Simulation summary

clean TiN(100) surface after addition of 16.8 O/nm², recoil ejection of O from the surface, O sitting 3.24 Å below the top atom, 2-fold coordinated to substrate Ti, one run after a 10.56 eV kick straight out along the normal, lateral cell area 0.71 nm², 0 K
functional: r²SCAN molecular dynamics
atomic-sphere-projected spin magnetic moment of the oxygen at 4.87 fs into the trajectory: 0.00 μB
atomic-sphere-projected spin magnetic moment of the oxygen at 10.35 fs into the trajectory: 0.00 μB
atomic-sphere-projected spin magnetic moment of the oxygen at 15.91 fs into the trajectory: 0.60 μB
atomic-sphere-projected spin magnetic moment of the oxygen at 24.33 fs into the trajectory: 0.87 μB
atomic-sphere-projected spin magnetic moment of the oxygen at 34.95 fs into the trajectory: 1.03 μB
atomic-sphere-projected spin magnetic moment of the oxygen at 47.65 fs into the trajectory: 1.15 μB